Computed values

Within DFT-PBE, cubic NdIrSi (P2_13, no. 198) is found to have a formation energy from the elements of -0.94 eV per atom.
Suzuki-phase Na6FeCl8 was studied in r²SCAN+U, where its formation energy from the elements equals -1.91 eV per atom.
Experimentally, BeS (F-43m) has a formation enthalpy of -233.9 kJ/mol (298 K). Within DFT-r2SCAN, zinc-blende beryllium sulfide (F-43m, no. 216) is found to have a formation energy from the elements of -1.22 eV per atom.
Measurements on Bi2O2(SeO3) (Aem2) find a formation enthalpy of -884.5 kJ/mol (298.15 K, determinations scatter widely, none recommended, decomposition vapour pressure). orthorhombic Bi2O2(SeO3) (Cmc2_1, no. 36) was studied in r²SCAN+rVV10, where its formation energy from the elements equals -1.20 eV per atom.
Within DFT-r2SCAN, monoclinic UFeSi2 (P2_1/m, no. 11) is found to have a formation energy from the elements of -0.45 eV per atom.
RbTl2IBr2 (P-3m1) was studied in r²SCAN+rVV10, where its formation energy from the elements equals -1.20 eV per atom.
Within r²SCAN+U, monoclinic Cs2NiCoO4 (C2, no. 5) is found to have a formation energy from the elements of -1.26 eV per atom.
KTaS3 (P21/m) was studied in r²SCAN+rVV10, where its formation energy from the elements equals -1.29 eV per atom.
KLiF2 (I-42d) was studied in DFT-HSE06, where its formation energy from the elements equals -2.88 eV per atom.
triclinic Cu5Ni2O7 (P-1, no. 2) was studied in DFT-r2SCAN, where its formation energy from the elements equals -0.84 eV per atom.
orthorhombic Sc7Os2Te2 (Imm2, no. 44) (spin polarization neglected) was studied in DFT-r2SCAN, where its formation energy from the elements equals -0.72 eV per atom.
Within DFT-r2SCAN, rhombohedral Y2Fe8Co9 (R-3m, no. 166) is found to have a formation energy from the elements of -0.11 eV per atom.
orthorhombic NaBaI3 (Cmcm, no. 63) was studied in DFT-r2SCAN, where its formation energy from the elements equals -1.85 eV per atom.
Within r²SCAN+rVV10, monoclinic K2CaZrSe4 (C2/m, no. 12) is found to have a formation energy from the elements of -1.78 eV per atom.
Within r²SCAN+rVV10, tetragonal Tl2RuCl6 (I4/mmm, no. 139) is found to have a formation energy from the elements of -1.07 eV per atom.
Within r²SCAN+rVV10, monoclinic KCuBr3 (P2_1/c, no. 14) is found to have a formation energy from the elements of -1.05 eV per atom.
rhombohedral Ba2IrCl (R-3m, no. 166) was studied in r²SCAN+rVV10, where its formation energy from the elements equals -1.19 eV per atom.
Within DFT-r2SCAN, monoclinic Cu2Mn2O5 (C2/m, no. 12) is found to have a formation energy from the elements of -1.47 eV per atom.
Within DFT-r2SCAN, rhombohedral B3P (R-3m, no. 166) is found to have a formation energy from the elements of -0.12 eV per atom.
hexagonal Zr3Ta2Si3 (P6_3/mcm, no. 193) was studied in DFT-PBE, where its formation energy from the elements equals -0.78 eV per atom.
Within DFT-r2SCAN, hexagonal CaLu3Ni2Ge6 (P6/mmm, no. 191) is found to have a formation energy from the elements of -0.69 eV per atom.
Within DFT-r2SCAN, cubic W3Ir (Pm-3n, no. 223) is found to have a formation energy from the elements of -0.01 eV per atom.
Within optB86b-vdW, Si2O2NF (Cc) is found to have a formation energy from the elements of -2.43 eV per atom.
Within DFT-PBE, tetragonal FeTiTaO6 (P-42_1m, no. 113) is found to have a formation energy from the elements of -2.44 eV per atom.
triclinic As4OS3·H2O (P1, no. 1) was studied in r²SCAN+D4, where its formation energy from the elements equals -0.52 eV per atom.
Within DFT-r2SCAN, TiAs (P63/mmc) is found to have a formation energy from the elements of -1.06 eV per atom.
monoclinic Na2MgGeO4 (Pc, no. 7) was studied in DFT-PBE, where its formation energy from the elements equals -2.02 eV per atom.
hexagonal CsLuS2 (P6_3/mmc, no. 194) was studied in DFT-PBE, where its formation energy from the elements equals -1.80 eV per atom.
Within DFT-r2SCAN, HfFeInAl4 (P4/mmm) is found to have a formation energy from the elements of -0.26 eV per atom.
orthorhombic Ir3Be4B (Cmmm, no. 65) was studied in DFT-PBE, where its formation energy from the elements equals -0.38 eV per atom.
Within DFT-PBE, orthorhombic NaZnSb (sodium zinc antimonide) (Pnma, no. 62) is found to have a formation energy from the elements of -0.32 eV per atom.
Within r²SCAN+U, trigonal Na2UF6 (P-3, no. 147) is found to have a formation energy from the elements of -3.62 eV per atom.